Within hybrid DFT (HSE06), a B atom occupying a Ga lattice site (BGa) in wurtzite GaN in P6₃mc, hexagonal (charge +1, spin 1/2, about C3v symmetry, nucleus: Ga with 4 N at 1.93 to 2.05 Å, 5.2 Å from the atom with the most spin, mean of 3 alike) (remark: the isotropic part lacks core polarization) is found to have an isotropic ⁶⁹Ga hyperfine coupling a of -7.28 MHz and an axial ⁶⁹Ga hyperfine coupling b (A∥ = a + 2b) of 1.05 MHz.
Within DD-PBE0 on HSE06 geometries, N on O's site next to a vacancy of Ga in beta-Ga2O3 in C2/m (charge -1, spin 1/2, on the Ga site with 4 O at a mean 1.84 Å and the O site with 3 Ga at a mean 1.87 Å, about C1 symmetry, nucleus: Ga with 5 O at 1.92 to 2.01 Å and 1 N at 2.12 Å, part of the defect, 2.12 Å from the atom with the most spin) (remark: this charge is never the stable one; the isotropic part lacks core polarization) is found to have an isotropic ⁶⁹Ga hyperfine coupling a of -51.8 MHz and an axial ⁶⁹Ga hyperfine coupling b (A∥ = a + 2b) of -0.50 MHz.
A W atom occupying an In lattice site neighboring an In vacancy (WIn–VIn) in ZnGaInO₄ in P2/m, monoclinic (Ga and Zn ordered in rows, charge +1, spin 1/2, on the In site with 6 O at a mean 2.19 Å and the In site with 6 O at a mean 2.19 Å, about C1 symmetry, nucleus: Ga with 5 O at 1.87 to 2.16 Å, 4.78 Å from the atom with the most spin) was studied in r2SCAN on HSE06 geometries (remark: the isotropic part lacks core polarization; in a test radical the isotropic part was over 25% off the all-electron value), where its isotropic ⁶⁹Ga hyperfine coupling a equals -8.29 MHz and its axial ⁶⁹Ga hyperfine coupling b (A∥ = a + 2b) equals 0.32 MHz.
Within PBEsol on HSE06 geometries, a F atom occupying an As lattice site (FAs) in zinc-blende GaAs in F4̄3m, cubic (charge +1, spin 1/2, about Cs symmetry, nucleus: Ga with 3 As at 2.40 to 2.42 Å, 4.21 Å from the atom with the most spin) (remark: this charge is never the stable one; the isotropic part lacks core polarization) is found to have an isotropic ⁶⁹Ga hyperfine coupling a of 41.1 MHz and an axial ⁶⁹Ga hyperfine coupling b (A∥ = a + 2b) of 20.3 MHz.